DFT results

formula & space group & system & method & work of adhesion to Al(001) (r2SCAN+rVV10) [J/m2] \\
\hline
orthorhombic Ta₃WCN₃ & Pmm2, orthorhombic & partner: Al(001) & r2SCAN+rVV10 & 5.47 \\